First-principles data

Zr2CN (R-3m) was studied in PET-OMat-S (machine-learned potential), where its energy relative to the Fmmm phase equals 0.340 meV/atom.